1. Si-for-C substitution in the near-interface region of the SiO2/4H-SiC(11-20) stack, 0.3 Å into the 4H-SiC from interface 2, at a site bonded to 1 O + 3 Si: r2SCAN (remark: one site in one model; one charge is only metastable; includes a wider rearrangement of the stack; its depth differs with its charge; the same calculation in HSE06 missed its lab check) ε(0/-1) − E_VBM, 4H-SiC 3.43 eV